1. CaAl2La (Fm-3m): GGA-PBEsol formation energy -0.27 eV/atom
2. ordered Si0.5Sn0.5 (Pmna): DFT-LDA volume 25.3 Å³/atom
3. RbBe2F5 (C2), [001]–[010] shear strain: +6.75%: GGA-PBEsol static dielectric constant 5.3
4. MnCuZn6 (P4/mmm), -2% biaxial strain in the (001) plane: GGA-PBEsol lowest optical phonon at the zone centre (negative if imaginary) 108.4 cm⁻¹